Simulation summary

- Zn2NBr [Pnma]: r2SCAN+SOC valence spin splitting 0.00 meV, valence spin splitting coefficient α 0.00 eV Å, conduction spin splitting 0.00 meV, conduction spin splitting coefficient α 0.00 eV Å
- K2CeS3 [C2/m]: r2SCAN+SOC valence spin splitting 0.00 meV, valence spin splitting coefficient α 0.00 eV Å, conduction spin splitting 0.00 meV, conduction spin splitting coefficient α 0.00 eV Å
- Y2TeO6 [P21/c]: r2SCAN+SOC valence spin splitting 0.00 meV, valence spin splitting coefficient α 0.00 eV Å, conduction spin splitting 0.00 meV, conduction spin splitting coefficient α 0.00 eV Å
- Sr2CaWO6 [Pmmn]: r2SCAN+SOC valence spin splitting 0.00 meV, valence spin splitting coefficient α 0.00 eV Å, conduction spin splitting 0.00 meV, conduction spin splitting coefficient α 0.00 eV Å
- Cd2AsCl2 [P21/c]: r2SCAN+SOC valence spin splitting 0.00 meV, valence spin splitting coefficient α 0.00 eV Å, conduction spin splitting 0.00 meV, conduction spin splitting coefficient α 0.00 eV Å
- Ca3Al2As4 [C2/c]: r2SCAN+SOC valence spin splitting 0.00 meV, valence spin splitting coefficient α 0.00 eV Å, conduction spin splitting 0.00 meV, conduction spin splitting coefficient α 0.00 eV Å
- NaPbBiS3 [P21/m]: r2SCAN+SOC valence spin splitting 0.00 meV, valence spin splitting coefficient α 0.00 eV Å, conduction spin splitting 0.00 meV, conduction spin splitting coefficient α 0.00 eV Å
- CH6CaN2O10Re2 [P-1]: r2SCAN+SOC valence spin splitting 0.00 meV, valence spin splitting coefficient α 0.00 eV Å, conduction spin splitting 0.00 meV, conduction spin splitting coefficient α 0.00 eV Å
- SnCl4·8H2O [C2/c]: r2SCAN+SOC valence spin splitting 0.00 meV, valence spin splitting coefficient α 0.00 eV Å, conduction spin splitting 0.00 meV, conduction spin splitting coefficient α 0.00 eV Å
- C14H6Br2O2 [P-1]: r2SCAN+SOC valence spin splitting 0.00 meV, valence spin splitting coefficient α 0.00 eV Å, conduction spin splitting 0.00 meV, conduction spin splitting coefficient α 0.00 eV Å
- SrGaAlS4 [P4/nbm]: r2SCAN+SOC valence spin splitting 0.00 meV, valence spin splitting coefficient α 0.00 eV Å, conduction spin splitting 0.00 meV, conduction spin splitting coefficient α 0.00 eV Å
- LaTiNbO6 [P-31c]: r2SCAN+SOC valence spin splitting 0.00 meV, valence spin splitting coefficient α 0.00 eV Å, conduction spin splitting 0.00 meV, conduction spin splitting coefficient α 0.00 eV Å
- C5HF4N [Pnma]: r2SCAN+SOC valence spin splitting 0.00 meV, valence spin splitting coefficient α 0.00 eV Å, conduction spin splitting 0.00 meV, conduction spin splitting coefficient α 0.00 eV Å
- Rb3CuTe2 [R-3c]: r2SCAN+SOC valence spin splitting 0.00 meV, valence spin splitting coefficient α 0.00 eV Å, conduction spin splitting 0.00 meV, conduction spin splitting coefficient α 0.00 eV Å
- SrS3O10 [P21/c]: r2SCAN+SOC valence spin splitting 0.00 meV, valence spin splitting coefficient α 0.00 eV Å, conduction spin splitting 0.00 meV, conduction spin splitting coefficient α 0.00 eV Å
- RbAgCeCl6 [P-31c]: r2SCAN+SOC valence spin splitting 0.00 meV, valence spin splitting coefficient α 0.00 eV Å, conduction spin splitting 0.00 meV, conduction spin splitting coefficient α 0.00 eV Å